Computed values

Within DFT (LDA), AlPTe4 (I222) (remark: doubtful: it includes the strain energy of another functional's geometry) is found to have a formation energy of 0.01 eV per atom. Within DFT-PBEsol, BaCaHfZrO6 (Pmmm) is found to have a formation energy of -3.31 eV per atom. ZrTi3O8 (Pm) was studied in rSCAN (remark: doubtful: it includes the strain energy of another functional's geometry), where its formation energy equals -3.35 eV per atom. RbTlV2O6 (Pm) was studied in PBE+U, where its formation energy equals -2.15 eV per atom. Within DFT-PBEsol, In4PAs2Sb (Cm) is found to have a formation energy of -0.14 eV per atom. Within DFT-PBEsol, Na2LiBiO4 (P-6m2) (remark: doubtful: it includes the strain energy of another functional's geometry) is found to have a formation energy of -1.11 eV per atom. Ag2ZnSnH8 (P3m1) was studied in PET-MAD-S 1.6 (machine-learned potential), where its formation energy equals 0.49 eV per atom. Na2MgSn (P63/mmc) was studied in PET-OMat-S (machine-learned potential), where its formation energy equals -0.21 eV per atom. Within MACE-MPA-0 (machine-learned potential), BaMgPt6O8 (Pm-3) is found to have a formation energy of -1.06 eV per atom. BaSrHf2O6 (Fm-3m) was studied in LAK (remark: doubtful: it includes the strain energy of another functional's geometry), where its formation energy equals -3.75 eV per atom. Within DFT (LDA), Al2AsSb (Pmn21) is found to have a formation energy of -0.33 eV per atom. AgAu2 (Cmcm) was studied in DFT (LDA) (remark: doubtful: it includes the strain energy of another functional's geometry), where its formation energy equals 0.00 eV per atom. Within DFT (r2SCAN), Ta2Ru2RhCo3 (C2/m) (remark: doubtful: it includes the strain energy of another functional's geometry) is found to have a formation energy of -0.15 eV per atom. Within PBE+D3, NaLaS2 (R-3m) (remark: doubtful: it includes the strain energy of another functional's geometry) is found to have a formation energy of -1.98 eV per atom. AgIn2 (I4/mmm) (starting from the I4/mmm structure) was studied in DFT-PBE, where its formation energy equals 0.01 eV per atom. Within PET-OMat-S (machine-learned potential), WMo6CrN8 (Pm) is found to have a formation energy of -0.45 eV per atom. In2GaAlO6 (R3) was studied in DFT (r2SCAN), where its formation energy equals -2.22 eV per atom. InBN2 (Pmmn) was studied in PET-OMat-S (machine-learned potential) (remark: doubtful: it includes the strain energy of another functional's geometry), where its formation energy equals -0.02 eV per atom. Within WC, AuCuCl2 (P3m1) is found to have a formation energy of -0.11 eV per atom. ZnSnO3 (R32) (relaxed from R3) was studied in DFT-PBEsol, where its formation energy equals -1.61 eV per atom. LaPt3B (P6/mmm) was studied in DFT-PBE, where its formation energy equals -0.69 eV per atom. ReVS4 (P-3m1) was studied in MACE-MPA-0 (machine-learned potential) (remark: doubtful: it includes the strain energy of another functional's geometry), where its formation energy equals -0.54 eV per atom. Within WC, Cd3GaN (Pm-3m) is found to have a formation energy of 0.50 eV per atom. Within DFT-PBEsol, Zr5C2N3 (I4/mmm) is found to have a formation energy of -1.57 eV per atom.